With HSE06-D3(BJ)//r²SCAN+rVV10, we obtain for the etch step *Hf + *OH + HF(g) + NH3(g) → *Hf-F + H2O(g) + NH3(g) (HF turning OH into H2O, with NH3 as the proton's relay) on hydroxylated monoclinic HfO2(-111), with 2.3 terminal OH, 2.3 bridging OH and 2.3 H2O per nm² (1.31 nm² cell) (remark: not checked against measurements; a better way to the gas may need less; the product is barely a minimum) a desorption energy of both gaseous products of 1.74 eV.